First-principles data

| crystal | case | functional | remark | quadrupole coupling C_Q of ¹⁷O [MHz] | field-gradient asymmetry η |
|---|---|---|---|---|---|
| amorphous indium-gallium oxide (3:1 In:Ga) | O atom (bonded to 3 In; 2.85 Å from the defect) at an O vacancy holding two H (charge +2; as one H on metal and a hydroxyl; the missing O was bonded to 1 In and 2 Ga; nearest metals Ga at 1.7 Å, Ga at 2.2 Å, In at 2.4 Å, In at 3.2 Å and Ga at 3.4 Å) | DFT-r2SCAN | such values missed their lab check; a learned potential made the glass; includes a lasting rearrangement of the glass | 5.43 | 0.20 |
| amorphous InGaZnO4 quenched at 270 K/ps | O atom (neighbours Ga at 1.89 Å (which has 4 O), In at 2.06 Å (5 O), In at 2.07 Å (5 O); 2.47 Å from the defect) at interstitial H (charge -1; as H on metal; nearest metals Ga at 1.8 Å, Zn at 1.8 Å, Zn at 2.0 Å, Ga at 2.7 Å and In at 3.5 Å) | DFT-r2SCAN | such values missed their lab check; a learned potential made the glass; usually not the lowest form at this charge | 6.25 | 0.23 |